formula; system; theory; remark; Ti 2p3/2 core-level binding energy relative to E_F (calibrated against one experimental peak) [eV]
bare TiN(100); "surface Ti atom (bonded to 5 N, and to Cl of the adsorbate; 0.1 Å below the adsorbate-free surface's top heavy atom; one of 2 alike) beside intact adsorbed SiCl2, coverage 0.86 per nm²"; r2SCAN ΔSCF on r2SCAN+rVV10 geometries; "its lab check passed, but had no case like this; its calibration, in a metal, may not carry over"; 454.75